Computed values

C15 Al2Ca (Fd-3m) / DFT (r2SCAN) (remark: not checked against measurements) / Ca s-state weight in the summed PDOS at EF: 3 % / percentage Ca p character of the projected density of states at the Fermi level: 2 % / Ca d contribution to the projected density of states at the Fermi level: 13 % / Al s-state weight in the summed PDOS at EF: 14 % / percentage Al p character of the projected density of states at the Fermi level: 66 % / Al d contribution to the projected density of states at the Fermi level: 2 %